Simulation summary

Crystal; Symmetry; Functional; Result
C9H7I2Mo; P-1; r2SCAN+rVV10; "elastic stiffness C44 10.0 GPa; elastic stiffness C55 8.6 GPa; elastic stiffness C66 6.3 GPa; elastic stiffness C14 3.2 GPa; elastic stiffness C15 -2.3 GPa; elastic stiffness C16 -2.7 GPa"
Co₂Ni₈Zn; C2/m, no. 12; r2SCAN; "elastic stiffness C44 147 GPa; elastic stiffness C55 69.8 GPa; elastic stiffness C66 137 GPa; elastic stiffness C15 -26.8 GPa; elastic stiffness C25 -10.8 GPa; elastic stiffness C35 30.7 GPa"
Bi₂ZnCrO₆; P1, no. 1; r2SCAN+U; "elastic stiffness C24 -14.0 GPa; elastic stiffness C25 -0.7 GPa; elastic stiffness C26 -22.2 GPa; elastic stiffness C34 -31.6 GPa; elastic stiffness C35 -7.2 GPa; elastic stiffness C36 -2.7 GPa"
MnSO₃ (manganese sulfite); P2₁/c, no. 14; r2SCAN+U; "elastic stiffness C11 109 GPa; elastic stiffness C12 33.5 GPa; elastic stiffness C13 31.8 GPa; elastic stiffness C22 57.2 GPa; elastic stiffness C23 18.2 GPa; elastic stiffness C33 54.2 GPa"